Computed values

- Pd8NiPt3 [P1]: EAM (force field) elastic Debye temperature 275.4 K